| Crystal | Space group | Functional | Remark | Energy of mixing from TaRu3Al2 and TaRu3Zn2 in the P4/mmm structure [meV/atom] |
|---|---|---|---|---|
| tetragonal Ta-Ru-Al-Zn compound Ta2Ru6Al3Zn | I4mm | r2SCAN meta-GGA | doubtful | 7.007 |
| tetragonal Ta-Ru-Al-Zn compound TaRu3AlZn | I4/mmm | DFT (PBEsol) | doubtful | 10.24 |